compound; space group; method; max. long-lived d moment (PM state) [μB]; largest instantaneous d-shell moment m_inst [μB]; quasi-particle mass in units of the bare band mass
copper disulfide; Pnnm; PBEsol+DMFT; 0.021; 0.476; 1.016